{"formula": "N3Ta4", "sg": "No. 139", "case": "Mg(Ta), B1-derived structure with ordered vacancies, energetically preferred inequivalent site", "xc": "r2SCAN meta-GGA", "Bader charge on Mg [e]": 1.71, "Mg site moment, m(Mg) [μ_B]": 0, "relaxation volume [Å³]": -0.8, "shortest Mg-N interatomic distance [Å]": 2.15}
{"formula": "nickel monosilicide", "sg": "No. 62", "case": "pair of substitutional arsenic (replacing silicon) and interstitial hydrogen atoms, MnP prototype, 96-site supercell, pair distance 2.61 Å, 2 common host neighbours, H coordinated by 3 Ni and 2 Si", "xc": "r2SCAN meta-GGA", "shortest H-Ni interatomic distance [Å]": 1.69}
{"formula": "CH3OH* → CH3* + OH* on CH2CHCH2-precovered Rh(111) (3.0 CH2CHCH2/nm²)", "case": "surface cell area 1.01 nm²", "xc": "harmonic transition-state theory on rev-vdW-DF2", "remark": "this method missed its lab check on clean surfaces' barriers; a lower path, on which other bonds change too, may exist", "log10 of the forward rate constant in s⁻¹ at 200 °C": -8.4, "log10 of the forward rate constant in s⁻¹ at 300 °C": -4.9, "log10 of the forward rate constant in s⁻¹ at 400 °C": -2.4, "common logarithm of the rate constant of the back reaction in s⁻¹ per site, at 300 °C and unit coverages": -5.6, "log10 of the reactive sticking coefficient at 300 °C, neglecting site blocking by the layer": -15.9}
{"formula": "GaAlSb2", "sg": "P-4m2", "case": "interstitial Li, an ordered alloy, with the pure elements as reservoirs", "xc": "HSE06 hybrid DFT", "remark": "a lower state may be missing; not checked against measurements", "formation energy ΔEf with the Fermi level at the center of the bandgap [eV]": -0.37, "thermodynamically stable charge state at EF = E_VBM + Eg/2 [e]": 1, "defect formation energy at the valence band maximum (q = +1) [eV]": -0.92}